With DFT (PBEsol), we obtain for Mg5Rh4Pt in P4/mmm a formation enthalpy of -0.48 eV per atom. With DFT (r2SCAN), we obtain for tetragonal CaNiAsN in P4/nmm, No. 129 a formation enthalpy of -0.77 eV per atom. Calculations on Mg2Cd2HgTe5 in Imm2 with PET-MAD-S 1.6 (machine-learned potential) yield a formation enthalpy of -0.71 eV per atom. Calculations on tetragonal MgNi2Ga in P4/mmm, No. 123 with MACE-MPA-0 (machine-learned potential) yield a formation enthalpy of -0.32 eV per atom. Calculations on La2Zn3Al6 in P-62m with r2SCAN+SOC yield a formation enthalpy of -0.42 eV per atom. Calculations on trigonal SrLaCu2Sb2 in P-3m1, No. 164 with DFT (PBEsol) yield a formation enthalpy of -0.76 eV per atom. With optB88-vdW, we obtain for Mg3RuPd2Ge3 in P-62m (remark: doubtful: it includes the strain energy of another functional's geometry) a formation enthalpy of -0.46 eV per atom. Calculations on triclinic Ba4Cu4TeSSe4 in P-1, No. 2 with DFT (PBEsol) (remark: doubtful: it relaxed to a cell whose proportions differ from the given one's by over 8%) yield a formation enthalpy of -1.10 eV per atom. Calculations on hexagonal Y2RuFe3 in P63/mmc, No. 194 with hybrid DFT (HSE06) (remark: doubtful: it includes the strain energy of another functional's geometry) yield a formation enthalpy of -0.01 eV per atom. With DFT (r2SCAN), we obtain for La3Ta2N6 in I4/mmm a formation enthalpy of -1.64 eV per atom. With r2SCAN-L, we obtain for tetragonal ordered Ta0.8Nb0.2Ir in P4/mmm, No. 123 (remark: doubtful: it includes the strain energy of another functional's geometry) a formation enthalpy of -0.58 eV per atom. Calculations on tetragonal SrPd2GaSi in P4/nmm, No. 129 with OFR2 (remark: doubtful: it includes the strain energy of another functional's geometry) yield a formation enthalpy of -0.74 eV per atom.